DFT (r2SCAN) run on ZnMnGe [P4/nmm], at the lattice parameters of MgMnGe finished: net magnetic moment = 1.19 μB/atom
MS-PBEl run on BaLuCuFeO5 [P4mm], +1.5% [110] uniaxial strain (remark: not the ground state) finished: net magnetic moment = 0.54 μB/atom
SOGGA run on TaCo2Ni [I-4m2], +1.5% [100]/[001] shear strain finished: net magnetic moment = 0.40 μB/atom
DFT-PBEsol run on CoPt6Fe5 [Cmmm], at 7.5 gigapascals finished: net magnetic moment = 1.51 μB/atom
hybrid DFT (HSE06) run on Co2AgCu [P4mm] (remark: doubtful: the cells may be in different spin or electronic states, so their differences needn't come from the stated change) finished: net magnetic moment = 0.99 μB/atom
HISS run on CuAl2-type FeGe2 finished: net magnetic moment = 0.68 μB/atom
PBEsol+SOC run on MnRu [Pm-3m], at the lattice parameters of MnFe finished: net magnetic moment = 1.34 μB/atom
TM run on Ti2FeN [P6_3/mmc], at the lattice parameters of Hf2FeN finished: net magnetic moment = 0.32 μB/atom
DFT (LDA) run on TiVCrN3 [P3m1] finished: net magnetic moment = 0.28 μB/atom
hybrid DFT (HSE06) run on ErZrCo2 [Fm-3m], biaxially strained by -1.5% in the (110) plane finished: net magnetic moment = 1.10 μB/atom
DFT-PBEsol run on MnCo6Ga6 [Immm] finished: net magnetic moment = 0.61 μB/atom
hybrid DFT (HSE06) run on CuSnGeO5 [C2/c] finished: net magnetic moment = 0.12 μB/atom